Calculated properties

We ran PBEsol on La_Y in RhSbY (F-43m) (1 of 8 replaced) and found that its density of states within about 0.4 eV of the Fermi level is 0.931 states/eV per atom.